{"compound": "CoPtZrSi2", "space_group": "F222", "method": "PBEsol", "volume [Å³ per atom]": 14.4}
{"compound": "C16H4I4N4", "space_group": "P-1", "method": "r²SCAN+D3(BJ)-ATM", "volume [Å³ per atom]": 15.2}